First-principles data

Al2GaAs3 [R3]; PET-OMAD-S (machine-learned potential); modulus of rigidity (Hill average): 35.31 GPa; E_VRH: 90.48 GPa; elastic modulus C11: 120.3 GPa; elastic modulus C12: 51.75 GPa; elastic modulus C13: 33.48 GPa; elastic modulus C33: 142.0 GPa
Y2Mn2Ga [Cmmm]; TM; D(E) averaged from about 0.2 eV below to about 0.2 eV above EF: 0.891 states/eV per atom
CsBiSeTe [R3m]; r²SCAN+D3(BJ); ΔHf: -0.82 eV/atom
Ag3VS2Te2 [Cmm2]; LDA+U; mh* (harmonic average over directions): 0.507 mₑ